Sr2Ga2O5 (C2/m); DFT-r2SCAN; mean distance from the Ga site to its 6 nearest neighbours: 2.116 Å
Ga1 Li2 O4 Rh1 (P2/m, No. 10); DFT-r2SCAN; mean distance from the Ga site to its 6 nearest neighbours: 2.003 Å
Br4 Cl1 Ga2 I1 (Cm, No. 8); HSE06+D3; mean distance from the Ga site to its 6 nearest neighbours: 2.550 Å
Ga2 O7 Si2 (C2/m, No. 12); DFT-r2SCAN; mean distance from the Ga site to its 6 nearest neighbours: 2.019 Å